First-principles data

Within r²SCAN+rVV10, Nb2Te3 (space group #12) (absolute temperature 300 K) (remark: metallic, and in good metals electrons carry most of the heat; the lattice part leaves out scattering by electrons, so may be too high) is found to have a phonon thermal conductivity in the a direction inside one 100 nm grain of 1.3 W m⁻¹ K⁻¹, an intragrain lattice thermal conductivity along b for a grain size of 100 nm of 2.5 W m⁻¹ K⁻¹ and a κL along c in a single 100 nm grain of 2.0 W m⁻¹ K⁻¹. Zn4B6O12S (space group I-43m) was studied in DFT (r2SCAN) (remark: signs depend on the cell's orientation), where its electronic contribution to the Pockels coefficient r41 equals -0.31 pm/V.